Simulation summary

formula & symmetry & functional & result \\
\hline
tetragonal RuNiCu & I4mm, #107 & SevenNet-0 (machine-learned potential) & G$_{H}$ 49.28 GPa; E$_{Hill}$ 135.5 GPa; elastic tensor component C$_{11}$ 242.2 GPa; elastic tensor component C$_{12}$ 141.8 GPa; elastic tensor component C$_{13}$ 148.3 GPa; elastic tensor component C$_{33}$ 261.3 GPa \\
Ba2Ag2IBr5 & Cm & PET-OMat-S (machine-learned potential) & G$_{H}$ 7.18 GPa; E$_{Hill}$ 19.22 GPa; max. Γ phonon freq. (computed cell) 140.3 1/cm; mixing enthalpy with respect to C2/m BaAgI$_{3}$ and C2/m BaAgBr$_{3}$ 5.622 meV per atom; polycrystalline Poisson's ratio ν (Hill average) 0.339; longitudinal sound speed in the polycrystalline material 2.529 km s⁻¹ \\
monoclinic GaAl$_{3}$PAs$_{3}$ & Pm, #6 & PBEsol & G$_{H}$ 41.95 GPa; E$_{Hill}$ 106.1 GPa; polycrystalline Poisson's ratio ν (Hill average) 0.265; empirical-model Hv 6.334 GPa; longitudinal sound speed in the polycrystalline material 5.874 km s⁻¹ \\
monoclinic ZnPb$_{2}$SnTe$_{4}$ & P2/m, #10 & SevenNet-l3i5 (machine-learned potential) & G$_{H}$ 13.56 GPa; E$_{Hill}$ 36.48 GPa; polycrystalline Poisson's ratio ν (Hill average) 0.345; longitudinal sound speed in the polycrystalline material 2.815 km s⁻¹; speed of sound (shear waves, polycrystal) 1.369 km s⁻¹; θ$_{D}$ from the mean sound velocity 144.5 K \\
tetragonal TaNbW$_{6}$ & P4/mmm, #123 & PET-OMat-S (machine-learned potential) & G$_{H}$ 107.3 GPa; E$_{Hill}$ 283.9 GPa; elastic tensor component C$_{11}$ 405.0 GPa; elastic tensor component C$_{12}$ 208.7 GPa; elastic tensor component C$_{13}$ 184.3 GPa; elastic tensor component C$_{33}$ 430.7 GPa \\
orthorhombic LaZn$_{2}$GaAl & Imm2, #44 & PET-OMat-S (machine-learned potential) & G$_{H}$ 46.65 GPa; E$_{Hill}$ 115.1 GPa; polycrystalline Poisson's ratio ν (Hill average) 0.233; longitudinal sound speed in the polycrystalline material 4.700 km s⁻¹; speed of sound (shear waves, polycrystal) 2.772 km s⁻¹; θ$_{D}$ from the mean sound velocity 336.7 K \\
tetragonal In$_{2}$CO & P$\bar{4}$m2, #115 & PET-OMat-S (machine-learned potential) & G$_{H}$ 47.72 GPa; E$_{Hill}$ 122.7 GPa; elastic tensor component C$_{11}$ 198.5 GPa; elastic tensor component C$_{12}$ 49.93 GPa; elastic tensor component C$_{13}$ 76.91 GPa; elastic tensor component C$_{33}$ 96.73 GPa \\
tetragonal WRuIr$_{2}$ & P4/mmm, #123 & PET-OMat-S (machine-learned potential) & G$_{H}$ 200.2 GPa; E$_{Hill}$ 498.5 GPa; elastic tensor component C$_{11}$ 512.0 GPa; elastic tensor component C$_{12}$ 242.1 GPa; elastic tensor component C$_{13}$ 225.2 GPa; elastic tensor component C$_{33}$ 523.7 GPa \\
tetragonal PtCu$_{2}$Al & P4/mmm, #123 & MACE-MPA-0 (machine-learned potential) & G$_{H}$ 59.53 GPa; E$_{Hill}$ 159.8 GPa; elastic tensor component C$_{11}$ 205.8 GPa; elastic tensor component C$_{12}$ 166.7 GPa; elastic tensor component C$_{13}$ 130.8 GPa; elastic tensor component C$_{33}$ 246.5 GPa \\
hexagonal LaPd$_{2}$Ga & P6$_{3}$/mmc, #194 & MACE-MPA-0 (machine-learned potential) & G$_{H}$ 30.44 GPa; E$_{Hill}$ 80.15 GPa; elastic tensor component C$_{11}$ 125.1 GPa; elastic tensor component C$_{12}$ 63.59 GPa; elastic tensor component C$_{13}$ 46.25 GPa; elastic tensor component C$_{33}$ 100.5 GPa \\
cubic NaAg$_{3}$HfS$_{4}$ & P$\bar{4}$3m, #215 & MACE-MPA-0+D3(BJ) (machine-learned potential) & G$_{H}$ 12.71 GPa; E$_{Hill}$ 34.03 GPa; elastic tensor component C$_{11}$ 60.54 GPa; elastic tensor component C$_{12}$ 22.46 GPa; elastic tensor component C$_{44}$ 9.64 GPa; polycrystalline Poisson's ratio ν (Hill average) 0.339 \\
rhombohedral HfNbBN & R3m, #160 & MACE-MPA-0 (machine-learned potential) & G$_{H}$ 140.4 GPa; E$_{Hill}$ 349.1 GPa; elastic tensor component C$_{11}$ 378.3 GPa; elastic tensor component C$_{12}$ 128.2 GPa; elastic tensor component C$_{13}$ 150.1 GPa; elastic tensor component C$_{33}$ 432.9 GPa \\
trigonal Ca$_{2}$MgTe$_{3}$ & P$\bar{3}$m1, #164 & PET-OMAD-S (machine-learned potential) & G$_{H}$ 27.01 GPa; E$_{Hill}$ 66.95 GPa; elastic tensor component C$_{11}$ 76.78 GPa; elastic tensor component C$_{12}$ 24.08 GPa; elastic tensor component C$_{13}$ 27.82 GPa; elastic tensor component C$_{33}$ 72.11 GPa \\
tetragonal PdCu$_{2}$In & P4/mmm, #123 & PET-OMAD-S (machine-learned potential) & G$_{H}$ 44.75 GPa; E$_{Hill}$ 120.9 GPa; elastic tensor component C$_{11}$ 176.2 GPa; elastic tensor component C$_{12}$ 123.3 GPa; elastic tensor component C$_{13}$ 115.7 GPa; elastic tensor component C$_{33}$ 157.9 GPa \\
monoclinic TiWGe$_{2}$Si$_{2}$ & C2, #5 & MACE-MPA-0 (machine-learned potential) & G$_{H}$ 116.3 GPa; E$_{Hill}$ 285.6 GPa; polycrystalline Poisson's ratio ν (Hill average) 0.228; longitudinal sound speed in the polycrystalline material 6.337 km s⁻¹; speed of sound (shear waves, polycrystal) 3.763 km s⁻¹; θ$_{D}$ from the mean sound velocity 507.6 K \\
CaAg3Ga2 & Cmmm & MACE-MPA-0 (machine-learned potential) & G$_{H}$ 26.85 GPa; E$_{Hill}$ 70.10 GPa; polycrystalline Poisson's ratio ν (Hill average) 0.305; longitudinal sound speed in the polycrystalline material 3.734 km s⁻¹; speed of sound (shear waves, polycrystal) 1.977 km s⁻¹; θ$_{D}$ from the mean sound velocity 241.3 K \\
rhombohedral RbKBaSrBr$_{6}$ & R3, #146 & PBEsol & G$_{H}$ 5.03 GPa; E$_{Hill}$ 13.72 GPa; elastic tensor component C$_{11}$ 26.27 GPa; elastic tensor component C$_{12}$ 16.73 GPa; elastic tensor component C$_{13}$ 13.35 GPa \\
orthorhombic BeHg$_{2}$TeSe$_{2}$ & Cmc2$_{1}$, #36 & MACE-MPA-0+D3(BJ) (machine-learned potential) & G$_{H}$ 18.11 GPa; E$_{Hill}$ 49.02 GPa; max. Γ phonon freq. (computed cell) 487.6 1/cm; mixing enthalpy with respect to Cmc21 BeHg$_{2}$Te$_{3}$ and Cmc21 BeHg$_{2}$Se$_{3}$ 14.00 meV per atom; polycrystalline Poisson's ratio ν (Hill average) 0.353; longitudinal sound speed in the polycrystalline material 3.296 km s⁻¹ \\
ScInAl2N4 & C2/m & PBEsol & G$_{H}$ 145.1 GPa; E$_{Hill}$ 357.7 GPa; polycrystalline Poisson's ratio ν (Hill average) 0.233; longitudinal sound speed in the polycrystalline material 8.661 km s⁻¹; speed of sound (shear waves, polycrystal) 5.111 km s⁻¹ \\
TaZrCrMo3 & R3m & HISS & G$_{H}$ 82.56 GPa; E$_{Hill}$ 222.0 GPa; elastic tensor component C$_{11}$ 366.9 GPa; elastic tensor component C$_{12}$ 177.8 GPa; elastic tensor component C$_{13}$ 172.7 GPa; elastic tensor component C$_{33}$ 361.0 GPa \\
rhombohedral SrSbH & R3m, #160 & PET-OMat-S (machine-learned potential) & G$_{H}$ 14.21 GPa; E$_{Hill}$ 36.32 GPa; elastic tensor component C$_{11}$ 46.07 GPa; elastic tensor component C$_{12}$ 18.17 GPa; elastic tensor component C$_{13}$ 19.77 GPa; elastic tensor component C$_{33}$ 38.49 GPa \\
Ba2CaBi2 & P-3m1 & PBEsol+D3(BJ) & G$_{H}$ 10.76 GPa; E$_{Hill}$ 28.83 GPa; elastic tensor component C$_{11}$ 44.53 GPa; elastic tensor component C$_{12}$ 27.14 GPa; elastic tensor component C$_{13}$ 18.01 GPa; elastic tensor component C$_{33}$ 53.65 GPa \\
orthorhombic TaNbMo$_{8}$ & Cmmm, #65 & PET-OMat-S (machine-learned potential) & G$_{H}$ 100.3 GPa; E$_{Hill}$ 263.8 GPa; max. Γ phonon freq. (computed cell) 256.4 1/cm; mixing enthalpy with respect to I4/mmm TaMo$_{4}$ and I4/mmm NbMo$_{4}$ 0.618 meV per atom; polycrystalline Poisson's ratio ν (Hill average) 0.315; longitudinal sound speed in the polycrystalline material 5.900 km s⁻¹ \\
AlGeO3 & P-31m & MACE-MPA-0 (machine-learned potential) & G$_{H}$ 69.73 GPa; E$_{Hill}$ 179.7 GPa; elastic tensor component C$_{11}$ 280.1 GPa; elastic tensor component C$_{12}$ 93.20 GPa; elastic tensor component C$_{13}$ 69.69 GPa; elastic tensor component C$_{33}$ 254.8 GPa \\